Calculated properties

Task: estimate the harmonic transition-state theory on optB88-vdW//rev-vdW-DF2 result for the reaction Rh(PF3)2* → Rh(PF3)* + PF3* on Rh(111) (remark: the same calculation in rev-vdW-DF2 missed its lab check on barriers; an earlier saddle may be higher).
Answer: log10 of the forward rate constant in s⁻¹ (200 °C) 12.0, log10 of the forward rate constant in s⁻¹ (300 °C) 12.1, log10 of the forward rate constant in s⁻¹ (400 °C) 12.1 and log10 of the backward rate constant in s⁻¹ (300 °C, per site at unit coverages) 11.7

Q: What does ωB97M-V/SMD//B3LYP-D4 give for TS2 (Si–O hydrolysis assisted by NH3, SiO2 model cluster Si(OSiH3)2(OH)-OSiH3, aqueous phase) (3 further explicit waters, etchant at 1 mol/L, associative path; at this point: Si-O breaks)?
A: The Si-O Wiberg bond order (bond to the leaving group) is 0.20, the intrinsic atomic orbital charge on the central Si is 1.89 e and the intrinsic atomic orbital charge on the leaving O is -1.06 e.

Task: estimate the r²SCAN+rVV10 result for wurtzite-type GaN with magnesium substituted on 25% and zirconium on 25% of the cation sites (cell relaxed to zero stress, single Ga24Mg12Zr12N48 SQS, lowest-energy polarization inversion path found with no imposed uniformity, 48 f.u.).
Answer: volume per cation site (at the transition state) 25.31 Å³, c/a ratio (at the transition state) 1.502 and computed band gap (at the transition state) 1.97 eV

Task: estimate the scalar-relativistic r²SCAN result for an isolated pair of neutral Rh and Ag atoms (lowest electronic state found, the interaction energy over the bare nuclei's repulsion) (remark: not checked against measurements).
Answer: screening function (0.8 Å apart) 0.0151, screening function (0.9 Å apart) 0.0102, screening function (1 Å apart) 0.00707, screening function (1.1 Å apart) 0.00500, screening function (1.2 Å apart) 0.00353 and screening function (1.3 Å apart) 0.00246

Q: What does DFT-r2SCAN give for amorphous indium zinc oxide (5:1 In:Zn) with one O replaced by N (at an O site originally bonded to Zn at 2.04 Å, In at 2.27 Å, In at 2.32 Å, In at 2.43 Å, In at 2.53 Å) (remark: a learned potential made the glass; not checked against measurements, and a related check on crystals missed; a single hole may be bound too weakly; one site in one model)?
A: The effective correlation energy U is 0.03 eV.

Task: estimate the RPBE-D3//r²SCAN+rVV10 result for InMe3 adsorbed on α-cristobalite SiO2(101) with 4.9 Si-CH3 per nm² (associative (non-dissociative) adsorption at 0.61 nm⁻²) (remark: not checked against measurements).
Answer: adsorption energy (negative if bound) -0.53 eV

Task: estimate the DFT-PBEsol result for a substitutional germanium impurity at the aluminum site in AlN (net charge -1 e).
Answer: distance from Ge to N (the 3 nearest N) 2.03 Å, stretching force constant between Ge and N (the 3 nearest N) 6.7 eV/Å², distance from Ge to N (the 4th nearest N) 2.68 Å and stretching force constant between Ge and N (the 4th nearest N) 0.7 eV/Å²

Q: What does r²SCAN+rVV10 give for (tert-butyl)(dimethylamino)dimethylsilane adsorbed on OH-terminated amorphous HfO2 (6.7 OH nm⁻²) (cell footprint 1.19 nm²) (remark: not checked against measurements; one patch of a glass that a learned potential made)?
A: The molecular adsorption energy (negative if bound) is -1.19 eV.

Q: What does LDA on r²SCAN geometries give for the (110)-plane stacking fault in WSi2 in I4/mmm (R = 1/4[1-11], in-plane biaxial strain ε = +2%) (remark: the same calculation in r2SCAN missed its lab check)?
A: The fault energy is 372 mJ/m².

Q: What does r²SCAN+rVV10 give for the etch step (*Si)Ge(OH)3 + H2O(g) → *SiH + Ge(OH)4(g) (H2O breaking the last Ge-Si back bond) on H-terminated Si(111) with one H per top-layer Si atom (simulation cell with a 1.15 nm² cross-section parallel to the surface) (remark: not checked against measurements)?
A: The adsorption energy before reaction (negative if bound) is -0.50 eV, the reaction energy (from the separated reactants to the separated products) is 0.21 eV, the reaction energy (from the separated reactants to the adsorbed products, before desorption) is -0.03 eV and the desorption energy of the gaseous product is 0.25 eV.

Task: estimate the transition-state theory on optB88-vdW//r²SCAN+rVV10 result for the reaction Ru(tmm)(CO)3 → C7H5O3Ru* + H* (by C-H scission; Ru(tmm)(CO)3 = tricarbonyl(trimethylenemethane)ruthenium) at a full inhibitor layer of thiophene (bound by thiophene → C4H4S*; 2.5 per nm²), less one molecule per cell, on pristine Ru(0001) (surface cell area 1.57 nm², p = 10 Pa) (remark: not checked against measurements; from a constrained structure, not a true saddle; the rate leaves out the wait in a deeper state, so may be far too fast; the top may be a constrained point on the way into the layer; with estimated vibrations).
Answer: Arrhenius activation energy of the reaction from the adsorbed state (250 °C) 0.42 eV, log10 of the rate constant of the reaction from the adsorbed state in s⁻¹ (250 °C) 8.8, log10 of the reverse rate constant in s⁻¹ (250 °C) 1.3 and log10 of the reaction probability per collision (250 °C) -1.6

Task: estimate the r²SCAN-D4/SMD//B3LYP-D4 result for the aqueous cleavage of the Si-O bond of Si(OH)-O at a corner of the cube Si8O12, whose other corners bear H (a cluster model of SiO2) by HF2⁻ (3 additional explicit H₂O, etchant at 1 mol L⁻¹, associative reaction path) (remark: this method missed its lab check; in ωB97M-V/SMD it lies below a neighboring minimum, so is no barrier from that side).
Answer: Gibbs energy of the first transition state relative to the separated reactants (Si-F forms, 25 °C) 10.8 kJ/mol